Simulation summary

- freestanding (001)-oriented Hf0.5Zr0.5O2 thin film 6 cation layers thick, cut from the ferroelectric orthorhombic Pca2_1 phase, P ∥ c, Hf/Zr layer-ordered, 1×2 supercell, passivated by 2 OH⁻ on the +P face and 2 H⁺ on the −P face, 2 Dy_Hf + 1 V_O per 53 Å², dopants in the top cation layer of the −P face: r2SCAN+rVV10 (remark: this method missed its lab check; includes a lasting rearrangement of the host; includes the doped film's leaving its phase with the dopants in the middle; includes a move of the O vacancy to the surface with the dopants in the middle) segregation energy per Dy atom from the film center, negative if favored -0.185 eV per Dy